First-principles data

Q: What does PBEsol (partly with r2SCAN force constants) + T-matrix and Boltzmann transport give for Ga_Si in 4H-silicon carbide (4H polytype, Si(h) site, q = -1, no phonon-carrier scattering, directionally averaged) (remark: the same calculation in r2SCAN missed its lab check on dopants that give free carriers; the defect's scattering is probably a little low; from a small supercell, whose images affect the defect strongly)?
A: The lattice thermal conductivity at 300 K for a defect concentration of 1 × 10¹⁷ cm⁻³ is 424 W/(m K), the lattice thermal conductivity at 300 K for a defect concentration of 1 × 10¹⁸ cm⁻³ is 411 W/(m K), the lattice heat conductivity for 1 × 10¹⁹ defects per cubic centimeter at 300 K is 343 W/(m K), the lattice thermal conductivity κ_L (300 K, 1e20 defects/cm³) is 204 W/(m K) and the κ_L at 300 K with 1 × 10²¹ defects/cm³ is 90.7 W/(m K).

Q: What does HSE06 on r2SCAN geometries give for an O atom (bonded to 3 In and 1 Zn; 2.73 Å from the defect) at an O vacancy holding two H (charge +2; as one H on metal and a hydroxyl; the missing O was bonded to 3 In and 1 Zn; nearest metals In at 2.1 Å, In at 2.1 Å, In at 2.6 Å, Zn at 2.7 Å and In at 3.6 Å) in amorphous oxide with a metal composition of In:Ga:Zn = 5:1:3 (remark: such values missed their lab check; a learned potential made the glass; includes a lasting rearrangement of the glass)?
A: The nuclear quadrupole coupling constant C_Q of ¹⁷O is 3.84 MHz.

Task: estimate the DD-PBE0 on HSE06 geometries result for C_O in low quartz (silicon dioxide) (charge +1, spin 1/2, about C1 symmetry, nucleus: Si with 4 O at 1.59 to 1.64 Å, 4.24 Å from the atom with the most spin) (remark: this charge is never the stable one).
Answer: atomic spin population (Voronoi partitioning) 0.002 electrons

Task: estimate the PBE0-D3(BJ)//ωB97X-D3(BJ) result for Cl atom elimination from GeCl4 upon gas-phase electron capture to leave the GeCl3⁻ anion (remark: not checked against measurements).
Answer: thermodynamic threshold energy at 0 K -0.03 eV